Simulation summary

compound  symmetry  case  functional  remark  result
ScNi3(210) surface  Pm-3m  -  r²SCAN  -  γ_surf 2.17 J/m²
Zr2In2N(0001) surface  P-3m1  -  r²SCAN  on (0001), next to In  dissociation barrier of adsorbed H2O (r2SCAN) 0.86 eV; energy barrier for dissociating gaseous H2O on the surface (r²SCAN) 0.52 eV; H2O dissociated-state energy with the fragments next to each other (r2SCAN meta-GGA) -0.42 eV; E_TS for H2O dissociation in r2SCAN 0.517 eV
Ni2HfGa  Fm-3m  -  RPA on RPBE's orbitals, for r2SCAN's lowest face  -  E_surf (RPA) 2.00 J/m²
L-LiTa3O8  -  -  HSE06  -  ΔE for the lowest-energy site swap of two unlike atoms 1.86 eV
Sc5ZrN4  Cm  -  r²SCAN  -  magnetic moment 0.00 μ_B/atom
Fe7Ni  Im-3m  -  r²SCAN  -  average energy of a set of vacancies 1.90 eV
La2ZnSb4  P-4m2  -  r²SCAN  -  ρ 6.82 g/cm³; energy above the lowest-energy combination of other phases -24 meV/atom; crystal binding energy relative to isolated atoms 3.73 eV atom⁻¹; electronic density of states at the Fermi level N(E_F) 0.39 per eV per atom
NbPd4Pt4  I4/mmm  -  r²SCAN  -  ρ 15.70 g/cm³; energy above the lowest-energy combination of other phases -11 meV/atom; crystal binding energy relative to isolated atoms 5.44 eV atom⁻¹; electronic density of states at the Fermi level N(E_F) 0.95 per eV per atom
LiNbO3-type ZnTiO3  R3c  -  derived from HSE06, and from the study of doping limits (r2SCAN, against HSE06's band edges)  -  separation of the n-type and p-type Fermi-level pinning energies 1.61 eV
GeSi7  P-43m  -  G0W0 with spin-orbit coupling  -  theoretical band-gap energy 1.09 eV
SrRu3O9  P2_1/m  neutral O vacancy (V_O)  r²SCAN  -  ΔM_tot per vacancy 0.00 Bohr magnetons
TaGa2  Cmmm  (511) surface  r²SCAN  -  γ_surf 1.18 J/m²
NbV2C2  R-3m  interstitial Cl (Cl_i)  r²SCAN  -  ΔM_tot of the cell on adding one Cl atom 1.02 Bohr magnetons
K2MgTe2  Ibam  -  r2SCAN+rVV10  -  ΔH_f -1.23 eV atom⁻¹
La2Ni12P7(12-31) surface  P-6  non-spin-polarized  r²SCAN  -  γ_surf 1.17 J/m²
LiNi4Ge2(100) surface  P4_2/mnm  -  the study of adsorption in HSE06+D4 (starting from r2SCAN's structures)  -  E_ads(H) from HSE06+D4 -0.79 eV; E_ads of CH3 (HSE06+D4) 0.15 eV; difference in adsorption energies (H minus CH3) at the HSE06-D4 level -0.94 eV
Cu4Hg8Ga3NbS16  I-4  -  r²SCAN  -  ρ 6.24 g/cm³; energy above the lowest-energy combination of other phases 73 meV/atom; crystal binding energy relative to isolated atoms 2.99 eV atom⁻¹
Cu2ZnGeTe4  I-42m  (001) surface  r2SCAN+rVV10  -  γ_surf 0.52 J/m²
Li2Zr6BCl15  I4/mmm  -  HSE06  -  theoretical direct gap E_g^dir 1.90 eV; theoretical band gap including spin-orbit coupling 1.73 eV
hcp Y(10-10) surface  -  -  r²SCAN  -  γ_surf 1.04 J/m²
Al2BiSb  I-42d  (116) surface  r2SCAN+rVV10  -  γ_surf 0.75 J/m²
Fe6GeSi(100) surface  P4/mmm  -  r²SCAN  -  γ_surf 1.82 J/m²
Ca16ON8F7  P-1  -  HSE06  -  ΔH_f -2.00 eV atom⁻¹
Ba2CdGe2O7  P-421m  -  r2SCAN+rVV10  -  ρ 5.20 g/cm³; energy above the lowest-energy combination of other phases -6 meV/atom; crystal binding energy relative to isolated atoms 5.13 eV atom⁻¹
TiNi15Si24  P3m1  dilute Ti solute  r²SCAN  with the Ti on Si  solution energy E_sol of the solute -0.46 eV; dopant ΔH_sol at saturation 1.26 eV; impurity relaxation volume Ω_rel 3.9 Å^3; dopant–vacancy binding energy 0.04 eV
Al2CS  P-4m2  -  r2SCAN+rVV10  -  magnetic moment 0.00 μ_B/atom
SrZnPF  P4/nmm  -  HSE06  -  theoretical direct gap E_g^dir 1.71 eV; theoretical band gap including spin-orbit coupling 1.69 eV
Li5GaGe2O8(010) surface  P2_1  -  r²SCAN  -  γ_surf 1.03 J/m²
NaNd3GeS7(10-10) surface  P6_3  -  r²SCAN  -  γ_surf 0.66 J/m²
Gd3Bi2O8  Cm  -  HSE06  -  theoretical direct gap E_g^dir 0.82 eV
Sc11Ir4(311) surface  Fm-3m  -  r²SCAN  -  γ_surf 1.63 J/m²
Hf2RuAl3  P63/mmc  (20-21) surface  r²SCAN  -  γ_surf 1.96 J/m²